PBEsol predicts that InNbTa (No. 107) has a stiffness matrix element C13 of 102.7 GPa, a stiffness matrix element C33 of 208.5 GPa, a stiffness matrix element C44 of 105.7 GPa, a Poisson's ratio (Voigt–Reuss–Hill average) of 0.286, a longitudinal wave velocity of the polycrystalline aggregate of 4.694 km s⁻¹ and a polycrystalline transverse sound velocity of 2.569 km s⁻¹. r²SCAN+D4 predicts that a neutral oxygen vacancy defect (v_{O}) in POF (No. 4) (36-atom host supercell, chemical potentials taken from the elemental phases) (remark: doubtful: it includes the strain energy of another functional's geometry) has an E_f of 4.11 eV. r²SCAN+SOC gives the CaSr4Ba (110) surface (No. 123) (film thickness 13.3 Å) (remark: doubtful: it includes the strain energy of another functional's geometry) a surface energy γ of 0.38 J m⁻². r2SCAN predicts that the IrAgCs2Cl6 (110) surface (No. 225) (film thickness 14.2 Å) has a computed minimum direct energy gap of 0.694 eV. SevenNet-l3i5 (machine-learned potential) predicts that neutral antisite zinc on the ruthenium sublattice (Zn_{Ru}) in ZnRuSc4 (No. 123) (24-atom host supercell, chemical potentials taken from the elemental phases) has an E_f of 0.83 eV. PBEsol gives Sn6V6Hf (No. 191) an average volume per atom of 17.5 Å3/atom. TPSS gives a neutral nickel vacancy defect (v_{Ni}) in Ni4HfMg (No. 216) (24 atoms per supercell) an average DOS within approximately ±0.4 eV of the Fermi level of 0.763 states/eV per atom. HSE12s+SOC predicts that the Mo3Ti2Si4 (100) surface (No. 14) (film thickness 12.3 Å) has an average DOS within approximately ±0.2 eV of the Fermi level of 0.510 states/eV per atom. PBEsol+D3(BJ) gives MgAs2O6 (No. 162) an orientationally averaged electronic relative permittivity ε_r,∞ of 3.604, a direction-averaged n(0) of 1.898 and a n_e − n_o of -0.216. PBEsol gives a phosphorus atom occupying a selenium lattice site (P_{Se}) (site 1 of 2) in CrFrSe2 (No. 160) (1/14 substitution) a M_tot per cell of 20 μ_B and a maximum local spin moment of 3.004 μ_B. r²SCAN+SOC predicts that Bi2Pd4Ca3 (No. 12) has an average DOS within approximately ±0.2 eV of the Fermi level of 0.318 states/eV per atom. r2SCAN gives Ga3Al5In4P6As6 (No. 1) a hole effective mass m_h* harmonically averaged over directions of 0.274 m0 and a mixing energy relative to In2Ga4P3As3 and In2Al4P3As3 in the P1 structure of 2.227 meV per atom.